GaZr5Si3 (P6_3/mcm) / r²SCAN / reflectivity for light of wavelength 450 nm 46 % / reflectivity for light of wavelength 550 nm 51 % / reflectivity for light of wavelength 633 nm 51 % / reflectivity for light of wavelength 650 nm 52 %
ZnAgMg3 (Cmcm) / r²SCAN / reflectivity for light of wavelength 450 nm 83 % / reflectivity for light of wavelength 550 nm 82 % / reflectivity for light of wavelength 633 nm 85 % / reflectivity for light of wavelength 650 nm 85 %
C1b CoMnSb / r²SCAN / reflectivity for light of wavelength 450 nm 45 % / reflectivity for light of wavelength 550 nm 48 % / reflectivity for light of wavelength 633 nm 46 % / reflectivity for light of wavelength 650 nm 46 %
RhMgY (P-62m) / r²SCAN / reflectivity for light of wavelength 450 nm 56 % / reflectivity for light of wavelength 550 nm 55 % / reflectivity for light of wavelength 633 nm 56 % / reflectivity for light of wavelength 650 nm 58 %
Pd4Ti5P4 (I4/m) / r²SCAN / reflectivity for light of wavelength 450 nm 47 % / reflectivity for light of wavelength 550 nm 52 % / reflectivity for light of wavelength 633 nm 54 % / reflectivity for light of wavelength 650 nm 55 %
Ag2Mg9Ca (I4_1/amd) / r²SCAN / reflectivity for light of wavelength 450 nm 78 % / reflectivity for light of wavelength 550 nm 77 % / reflectivity for light of wavelength 633 nm 79 % / reflectivity for light of wavelength 650 nm 80 %
Sr2GaSbAs (P21/m) / r2SCAN+rVV10 / reflectivity for light of wavelength 450 nm 35 % / reflectivity for light of wavelength 550 nm 31 % / reflectivity for light of wavelength 633 nm 27 % / reflectivity for light of wavelength 650 nm 28 %
AlCu2Ca2 (Immm) / r²SCAN / reflectivity for light of wavelength 450 nm 65 % / reflectivity for light of wavelength 550 nm 71 % / reflectivity for light of wavelength 633 nm 73 % / reflectivity for light of wavelength 650 nm 73 %
Zn4Ag2Pd (P2/m) / r²SCAN / reflectivity for light of wavelength 450 nm 65 % / reflectivity for light of wavelength 550 nm 71 % / reflectivity for light of wavelength 633 nm 78 % / reflectivity for light of wavelength 650 nm 79 %
Al2Zn5Ag4 (P2/m) / r²SCAN / reflectivity for light of wavelength 450 nm 76 % / reflectivity for light of wavelength 550 nm 74 % / reflectivity for light of wavelength 633 nm 73 % / reflectivity for light of wavelength 650 nm 73 %
Ga2Ni2ScLa (P-3m1) / r²SCAN / reflectivity for light of wavelength 450 nm 48 % / reflectivity for light of wavelength 550 nm 45 % / reflectivity for light of wavelength 633 nm 52 % / reflectivity for light of wavelength 650 nm 53 %
Ga2AgLa (Pnma) / r²SCAN / reflectivity for light of wavelength 450 nm 62 % / reflectivity for light of wavelength 550 nm 60 % / reflectivity for light of wavelength 633 nm 60 % / reflectivity for light of wavelength 650 nm 60 %
Pt2MgAcLi (I-4m2) / r²SCAN / reflectivity for light of wavelength 450 nm 43 % / reflectivity for light of wavelength 550 nm 49 % / reflectivity for light of wavelength 633 nm 51 % / reflectivity for light of wavelength 650 nm 52 %
RhPt5Sn2 (Pbam) / r²SCAN / reflectivity for light of wavelength 450 nm 60 % / reflectivity for light of wavelength 550 nm 64 % / reflectivity for light of wavelength 633 nm 64 % / reflectivity for light of wavelength 650 nm 64 %
Y3Au2Zn4 (C2/m) / r²SCAN / reflectivity for light of wavelength 450 nm 39 % / reflectivity for light of wavelength 550 nm 61 % / reflectivity for light of wavelength 633 nm 65 % / reflectivity for light of wavelength 650 nm 65 %
ZrNb3C4 (Cmmm) / r²SCAN / reflectivity for light of wavelength 450 nm 34 % / reflectivity for light of wavelength 550 nm 35 % / reflectivity for light of wavelength 633 nm 42 % / reflectivity for light of wavelength 650 nm 44 %